Calculated properties

We ran RPBE//r2SCAN+rVV10 on the etch step (*Si)2(*SiBr)SiBr + H2O(g) + H2O(g) → (*Si)2(*SiBr)Si(OH) + HBr(g) + H2O(g) (H2O replacing Br, with a second H2O as the proton's relay) on (2×1)-reconstructed Si(100) surface with each dimer atom capped by a single Br (in-plane cell area of 1.18 nm²) (remark: r2SCAN+rVV10 missed its lab check on barriers) and found that its reaction barrier measured from the adsorbed initial state is 1.37 eV, its transition-state energy relative to the separated reactants is 1.23 eV, its reverse activation barrier with respect to the adsorbed final state is 1.28 eV and its ΔE_overall (maximum of later-state minus earlier-state energy, incl. desorption) is 1.37 eV.
When cleavage along the (100) plane of SiO₂ (P4₂/mnm) (rutile-type, interlayer spacing 0.47 Å at the cleavage plane, O as the top layer of each surface) is calculated with r2SCAN+rVV10 on r2SCAN geometries (remark: not checked against measurements), the relaxed cleavage energy (sum over both faces, 1×1 cell) is 3.27 J m-2, the rigid W_sep (both faces together, unrelaxed) is 5.37 J m-2 and the σ_max of the rigid traction–separation curve (estimated at the r²SCAN peak position) is 45.2 GPa.
We ran r2SCAN on a Zn atom (bonded to 3 O; to 4 O without the defect; 2.61 Å from the defect) at an O vacancy (charge 0; the missing O was bonded to 3 In and 1 Zn; nearest metals In at 2.1 Å, In at 2.1 Å, Zn at 2.6 Å, In at 2.9 Å and Zn at 3.7 Å) in a-In–Ga–Zn–O with cation ratio In:Ga:Zn = 10:1:1 (remark: such values missed their lab check; a learned potential made the glass) and found that its nuclear quadrupole coupling constant C_Q of ⁶⁷Zn is 48.9 MHz and its electric field gradient asymmetry parameter is 0.22.
We ran RPBE on Cu diffusion along the coincidence interface of Ru(0001) with Si-terminated 3C-SiC(111) (4:3 surface unit cells, twist angle 30°, in-plane strain in SiC of 1.4% and 1.4%) (remark: the same calculation in r2SCAN missed its lab check; an idealized interface) and found that its energy difference between substitutional Cu and the most stable state of Cu there is 0.00 eV and its energy of the Cu_Ru–v_Ru pair above the most favourable Cu configuration there is 1.66 eV.